Calculations on the gas-phase dissociation MoHF5 → MoF5 + H with r²SCAN-D4//ωB97X-D3(BJ) (remark: not checked against measurements) yield a dissociation energy at 0 K of 1.39 eV.

Calculations on the removal of NH3 from gaseous Ru(CO)(NH3) to leave Ru(CO) with B2GP-PLYP-D3(BJ)//ωB97X-D3(BJ) (remark: not checked against measurements) yield a dissociation energy at 0 K of 1.28 eV.

Calculations on the gas-phase dissociation Hf(NMe2)2(OMe) → Hf(NMe2)2 + OCH3 with r²SCAN-D4//ωB97X-D3(BJ) (remark: not checked against measurements) yield a dissociation energy at 0 K of 5.14 eV.

With ωB97M-V//ωB97X-D3(BJ), we obtain for the gas-phase dissociation Mo(CO)5(PMe3) → Mo(CO)4(PMe3) + CO (remark: not checked against measurements) a dissociation energy at 0 K of 1.63 eV.

Calculations on the gas-phase dissociation MoOCl(OMe) → MoO(OMe) + Cl with PBE0-D3(BJ)//ωB97X-D3(BJ) (remark: not checked against measurements) yield a dissociation energy at 0 K of 4.29 eV.

Calculations on the gas-phase dissociation GeEtCl3 → GeEtCl2 + Cl with B2GP-PLYP-D3(BJ)//ωB97X-D3(BJ) (remark: not checked against measurements) yield a dissociation energy at 0 K of 4.00 eV.

Calculations on the removal of CO from gaseous FeH(CO)4 to leave FeH(CO)3 with ωB97M-V//ωB97X-D3(BJ) (remark: not checked against measurements) yield a dissociation energy at 0 K of 1.19 eV.

With ωB97M-V//ωB97X-D3(BJ), we obtain for the gas-phase dissociation As(OMe) → As + OCH3 (remark: not checked against measurements) a dissociation energy at 0 K of 2.68 eV.